Ba$_2$TiGe$_2$O$_8$ in P4bm
functional: r2SCAN
shortest Ti–O bond length: 1.69 Å
shortest Ge–O bond length: 1.71 Å
shortest Ba–O bond length: 2.72 Å

Zr(PO4)F in C2/c
functional: r2SCAN
shortest P–O bond length: 1.53 Å
shortest Zr–O bond length: 2.05 Å
shortest Zr–F bond length: 2.09 Å